* monoclinic In₅AlAs₃PSb₂ (Pm, #6): MN15 (remark: doubtful: it includes the strain energy of another functional's geometry) energy of mixing from In5AlP4Sb2 and In5AlAs4Sb2 in the Pm structure 1.707 meV/atom